According to r2SCAN (CP2K, on a learned potential's structure), the Ru grain boundary on (11-22) with interstitial hole 1 occupied by O has a specific resistance of 0.5139 fΩ m². According to LDA (SIESTA, unrelaxed, basis: double-ζ polarised, transmission mesh ang: 130), a Σ5(210) grain boundary in Cu has a specific resistance of 0.1463 fΩ m². At the LDA (SIESTA, unrelaxed, basis: double-ζ polarised) level, a (10-12) grain boundary in Ru with C in hole 1 and its roomy atom taken out, in a 2-fold cell shows a specific resistance of 0.6221 fΩ m². At the r2SCAN (CP2K, on a learned potential's structure) level, the second configuration of the Cu Σ19(331) GB with interstitial O at site 1 shows a specific resistance of 0.56 fΩ m².